Calculated properties

r2SCAN+rVV10 gives the reaction OH* + H2S → SH* + H2O (surface group's replacement) on hydroxylated wurtzite ZnO(0001) with 5.6 bridging OH/nm² (1.08 nm² cell) (remark: the polar slab has an unscreened field; the saddle covers only a later part of the step) a Zn-O distance at the transition state (a bond that the reaction breaks, longest of 3) of 2.97 Å and a lower bound on the transition state's imaginary frequency of 67 cm-1.